{"formula": "In₂Al₃P₄Sb", "sg": "R3m", "xc": "DFT (LDA)", "average volume per atom [Å³/atom]": 23.6}